Computed values

When chlorine substituted for aluminum at the coincidence interface of IrAl(110) and oxygen-terminated alpha-quartz SiO₂(0001) (1.27 nm² of interface per solute atom, surface cell ratio 10:6, relative rotation 0°, residual SiO₂ strain 1.4% / -0.6%) is calculated with DFT-PBEsol (remark: not checked against measurements; an idealized interface, with no sites tried inside the SiO2; the partner has distorted; the solute relaxes over 1 Å off that site), the segregation energy at the most stable site, relative to a substitutional site in bulk IrAl (negative = favorable segregation) is -3.20 eV. We ran DFT-PBEsol on chlorine atom replacing aluminum at the Σ3 [11̄0](111) symmetric tilt grain boundary in IrAl of CsCl type (one solute per 0.62 nm² of boundary area) (remark: not checked against measurements) and found that its segregation energy at the most stable site, relative to a substitutional site in bulk IrAl (negative = favorable segregation) is -1.39 eV.